compound & space group & case & theory & remark & result \\
\hline
cubic NbCoCuIn (110) surface & #216 & slab thickness = 10.8 Å & HSE06 & - & workfunction 4.40 eV \\
Hg8SeTe7 & P-42m & Bi substituting for Te (site 2 of 4), 1 in 14 & r²SCAN & - & lattice parameter along the a axis 6.491 Å; lattice parameter c 13.22 Å; mean distance between the dopant and its 4 nearest neighbours 2.825 Å; relative variation of the volume per atom 0.270 % \\
monoclinic V5Cu & #10 & - & PET-OMAD-S (machine-learned potential) & - & isotropic shear modulus μ (Hill approximation) 47.07 GPa; VRH-averaged elastic modulus E 129.3 GPa; Voigt-Reuss-Hill Poisson ratio ν_VRH 0.374; isotropic aggregate VP 5.793 km/s; shear sound speed (polycrystalline) 2.603 km/s; Debye temperature from elastic constants 374.8 K \\
MgY2ScC & P4/mmm & - & HLE17 & - & density of electronic states g(E) within roughly 0.4 eV on either side of the Fermi level 0.923 states/eV per atom \\
tetragonal Pd5ZnSe & #123 & S_Se, 1 of 4 replaced & r²SCAN & - & ΔE_sub -0.06 eV \\
Y3Pd12Ag & P4/mmm & neutral Pd vacancy (site 1 of 5), 32-atom cell & r2SCAN+rVV10 & - & density of electronic states g(E) within roughly 0.4 eV on either side of the Fermi level 0.629 states/eV per atom \\
monoclinic Al5NAs3Sb & #8 & Si_As (site 1 of 3), 1 of 18 replaced & LDA & doubtful: it includes the strain energy of another functional's geometry & ΔE_sub 1.62 eV \\
hexagonal Nb3SnS6 & #182 & neutral S_Sn, 40-atom cell, μi = μi(pure element) & r2SCAN+D3(BJ) & - & formation enthalpy 2.29 eV \\
YPt3P & Pm & neutral Pt vacancy (12-fold site), 30-atom cell, from the pure elements & GAM & doubtful: it includes the strain energy of another functional's geometry & formation enthalpy 1.68 eV \\
triclinic Bi2Ti4O11 & #2 & S_O (site 5 of 6), 1 of 22 replaced & r²SCAN & - & ΔE_sub 4.18 eV \\
rhombohedral Ru5Ni & #155 & - & PBEsol & - & bulk modulus K 328 GPa \\
monoclinic Nb3WNi4Ge4 & #6 & - & WC & doubtful: it includes the strain energy of another functional's geometry & ΔHf -0.42 eV atom⁻¹ \\